DFT-HSE06 gives LaCrCl3F3 in Fmm2 (remark: doubtful) a mean electron mass of 1.10 m_e. DFT-PBEsol gives La2Cu2SO3 in R-3m a mean electron mass of 0.71 m_e.